Calculated properties

GdGa$_{18}$B$_5$N$_{24}$ [#1], (132) facet by r2SCAN (remark: may be polar) → surface energy σ 1.55 J m⁻²
NaGe$_{10}$MoTe$_8$Se$_4$ [#156], (0001) facet by r2SCAN+rVV10 → surface energy σ 0.33 J m⁻²
YZrNi$_2$ [#31], (120) facet, without spin polarization by r2SCAN → work function 3.61 eV
Ba$_2$Sr$_6$AlV$_3$O$_{16}$ [#2] by r2SCAN+U → K$_0$ 122 GPa
FeTi15O32 [I-4m2] by r2SCAN+U (remark: the magnetic order is undecided) → magnetic moment per atom 0.08 Bohr magnetons per atom
Rb$_3$VSe$_3$S [#62] by r2SCAN+rVV10 → cell volume per atom 32.2 Å³ per atom
Li2HgSiO4 [Pc] by r2SCAN → G-modulus 34 GPa, Young modulus 89 GPa
La$_2$InGe$_2$ [#127] by r2SCAN+rVV10 → K$_0$ 63 GPa
rutile ZnF2 [P42/mnm] by an optimally tuned hybrid (PBE-based) → short-range HFX fraction α$_{SR}$ (tuned) 41.4 %, spread of the Wannier function used for tuning 0.58 Å²
Li4Sr4Sb3As [Pm] by HSE06 → calculated E$_g$^dir 1.31 eV, bandgap calculated with spin–orbit coupling (SOC) 1.15 eV
ZnHPTeO$_6$ [#4] by r2SCAN+D4 → cell volume per atom 11.5 Å³ per atom
TmIr [#221] by r2SCAN (remark: 4f moments left out; the magnetic order is undecided) → magnetic moment per atom 0.00 Bohr magnetons per atom
Co$_3$Al$_5$O$_{12}$ [#146] by r2SCAN → calculated band gap E$_g$ 1.88 eV
HfZrC [#156], (0001) facet by r2SCAN → surface energy σ 1.71 J m⁻²
Al$_8$Si [#139], (301) facet by RPBE (remark: on (301), next to Al) → dissociative adsorption barrier of gas-phase N$_2$ (RPBE) 1.45 eV, dissociative chemisorption energy of N$_2$ with fragments on neighbouring sites at the RPBE level -1.88 eV
Au$_2$Ti$_6$N$_5$ [#166] by r2SCAN → density 8.49 g/cc, cohesive energy 6.11 eV atom⁻¹, density of states at the Fermi level 0.58 per eV per atom
Ba$_2$AgNb$_3$O$_{10}$ [#119] by r2SCAN → K$_0$ 111 GPa
MgBe$_4$N$_3$ [#164] by r2SCAN → magnetic moment per atom 0.00 Bohr magnetons per atom
ordered Zr$_2$W$_{1.5}$Mo$_{1.5}$Re [#187], (10$\bar{1}$2) facet by r2SCAN → surface energy σ 3.00 J m⁻²
Ta$_2$SiC$_3$ [#164] by r2SCAN → K$_0$ 262 GPa
AgAu$_2$TaTe$_4$ [#85] by HSE06 with spin-orbit coupling → calculated band gap E$_g$ 0.96 eV
Bi$_2$Te$_3$ (bismuth(III) telluride) [#163] by optB86b-vdW → exfoliation energy per unit area 17.1 meV/Å^2
MgRu$_4$Os$_2$Al$_2$Si$_7$ [#2] by r2SCAN → formation enthalpy -0.61 eV atom⁻¹
LaPt2Ga4 [I4/mmm] by r2SCAN+rVV10 → formation enthalpy -0.69 eV atom⁻¹